{"formula": "1L WSe₂ covered by amorphous HfO₂", "case": "Hf atom (bonded to 6 O at 1.97 to 2.25 Å and 1 F at 2.13 Å; bonded to the added F; 2.3 Å into the amorphous HfO2 from the interface) at an O dangling bond (backed by two Hf) with F in place of the O (charge 0; 1.4 Å into the amorphous HfO2 from the interface) in a stack", "xc": "PBEsol ΔSCF on HSE06+D3(BJ) geometries", "remark": "atoms' shifts narrowly missed their lab check; one small model of the interface; the frozen core made Hf's shifts 21% too large in test molecules", "ΔE_B(Hf 4f) referenced to the average line position inside the a-HfO₂ layer without the defect [eV]": 0.19, "initial-state component of the Hf 4f binding-energy shift, referenced to the average peak position inside the pristine a-HfO₂ [eV]": 0.22, "screening contribution to the Hf 4f binding-energy shift with respect to the average inside the a-HfO₂ without the defect [eV]": -0.03}
{"formula": "non-crystalline HfO₂ layer over a non-crystalline SiO₂ underlayer", "case": "Hf atom (bonded to 6 O at 2.03 to 2.22 Å; 4.9 Å from the defect's centre; 3.2 Å into the amorphous HfO2 from the interface) at interstitial O (charge 0; 0.7 Å into the amorphous SiO2 from the interface) in a stack", "xc": "HSE06 ΔSCF", "remark": "atoms' shifts narrowly missed their lab check; one small model of the interface; includes a wider rearrangement of the stack; atoms move off their sites; the frozen core made Hf's shifts 21% too large in test molecules", "ΔE_B(Hf 4f) referenced to the average line position inside the a-HfO₂ layer without the defect [eV]": 0.69}
{"formula": "monoclinic HfO2(010) between TiN(001) electrodes with 7.5 more O per nm²", "case": "Hf atom (bonded to 5 O at 2.03 to 2.27 Å and 1 N at 2.05 Å; bonded to the added N; 3.0 Å into the monoclinic HfO2(010) from the electrode's outer plane) at N on O's site (1.5 Å into the monoclinic HfO2(010) from the electrode's outer plane) in a stack", "xc": "PBEsol ΔSCF on r2SCAN geometries", "remark": "atoms' shifts narrowly missed their lab check; one small model of the interface; includes a wider rearrangement of the stack; the frozen core made Hf's shifts 21% too large in test molecules", "XPS binding-energy shift of Hf 4f from the same atom's defect-free value [eV]": -0.18, "Hf 4f binding-energy shift excluding final-state screening, vs. the same atom with no defect [eV]": -0.01, "final-state relaxation contribution to the Hf 4f BE shift vs. the same atom with no defect [eV]": -0.17}
{"formula": "non-crystalline HfO₂ layer over a non-crystalline InGaZnO₄ underlayer", "case": "Hf atom (bonded to 6 O at 1.96 to 2.41 Å; 2.8 Å from the defect's centre; 4.6 Å into the amorphous HfO2 from the interface) at interstitial H (charge +1; 3.3 Å into the amorphous HfO2 from the interface) in a stack", "xc": "HSE06 ΔSCF", "remark": "atoms' shifts narrowly missed their lab check; one small model of the interface; the frozen core made Hf's shifts 21% too large in test molecules", "XPS binding-energy shift of Hf 4f from the same atom's defect-free value [eV]": 0.33}